H⁻ production by DEA to gas-phase Si2H3 with SiHSiH as the neutral fragment, parent molecule: disilenyl radical
functional: ωB97M-V//ωB97X-D3(BJ)
remark: not checked against measurements
thermochemical threshold energy at 0 K: 1.26 eV

the gas-phase dissociative electron attachment e⁻ + PMe2 → PMe⁻ + CH3
functional: B2GP-PLYP-D3(BJ)//ωB97X-D3(BJ)
remark: not checked against measurements
thermochemical threshold energy at 0 K: 2.29 eV

reaction BHI(g) + e⁻ → BI⁺(g) + H(g) + 2e⁻
functional: r2SCAN-D4//ωB97X-D3(BJ)
remark: not checked against measurements
thermochemical threshold energy at 0 K: 12.09 eV

the gas-phase ion-pair formation e⁻ + SnF4(thf) → SnF3(thf)⁺ + F⁻ + e⁻, thf: tetrahydrofuran
functional: PBE0-D3(BJ)//ωB97X-D3(BJ)
remark: not checked against measurements
thermochemical threshold energy at 0 K: 8.81 eV

dissociative electron capture by NiI(NH2) in the gas phase giving NiI + NH2⁻
functional: ωB97M-V//ωB97X-D3(BJ)
remark: not checked against measurements
thermochemical threshold energy at 0 K: 2.12 eV

electron-attachment-induced fragmentation of vapor-phase WHF into WH⁻ and neutral F
functional: r2SCAN-D4//ωB97X-D3(BJ)
remark: not checked against measurements
thermochemical threshold energy at 0 K: 4.93 eV

gas-phase dissociative ionization e⁻ + Si(NH2)(OMe) → Si(NH2) + OCH3⁺ (rearranged) + 2 e⁻
functional: ωB97M-V//ωB97X-D3(BJ)
remark: not checked against measurements
thermochemical threshold energy at 0 K: 11.80 eV

the gas-phase dissociative electron attachment e⁻ + MoCl4(OMe) → MoCl3(OMe) + Cl⁻
functional: r2SCAN-D4//ωB97X-D3(BJ)
remark: not checked against measurements
thermochemical threshold energy at 0 K: -0.96 eV

reaction RuBr3(g) + e⁻ → RuBr2⁺(g) + Br(g) + 2e⁻
functional: PBE0-D3(BJ)//ωB97X-D3(BJ)
remark: not checked against measurements; a ground state's spin is unsure
thermochemical threshold energy at 0 K: 11.29 eV

gas-phase ion-pair formation e⁻ + W(NtBu)(NMe2)2 → W(NtBu)(NMe2)⁺ + NMe2⁻ + e⁻
functional: B2GP-PLYP-D3(BJ)//ωB97X-D3(BJ)
remark: not checked against measurements; a ground state's spin is unsure
thermochemical threshold energy at 0 K: 9.76 eV

the gas-phase dissociative electron attachment e⁻ + ZnMeF → ZnMe + F⁻
functional: r2SCAN-D4//ωB97X-D3(BJ)
remark: not checked against measurements
thermochemical threshold energy at 0 K: 2.20 eV

gas-phase dissociative electron attachment e⁻ + GeHMe2 → GeMe2 + H⁻
functional: B2GP-PLYP-D3(BJ)//ωB97X-D3(BJ)
remark: not checked against measurements; a structure keeps a stray imaginary mode
thermochemical threshold energy at 0 K: 1.75 eV